Calculated properties

When ZrTaGa (No. 129) is calculated with r²SCAN, the reflectivity (450 nm) is 48 %, the reflectivity (550 nm) is 47 %, the reflectivity (633 nm) is 52 % and the reflectivity (650 nm) is 53 %.
When Sr2MgAu (Amm2) is calculated with r²SCAN, the reflectivity (450 nm) is 64 %, the reflectivity (550 nm) is 64 %, the reflectivity (633 nm) is 71 % and the reflectivity (650 nm) is 72 %.
We ran r²SCAN on Pa2Os2In (No. 127) and found that its reflectivity (450 nm) is 61 %, its reflectivity (550 nm) is 59 %, its reflectivity (633 nm) is 64 % and its reflectivity (650 nm) is 64 %.
When Ca3Ni6Cu2Al (No. 166) is calculated with r²SCAN, the reflectivity (450 nm) is 52 %, the reflectivity (550 nm) is 60 %, the reflectivity (633 nm) is 63 % and the reflectivity (650 nm) is 63 %.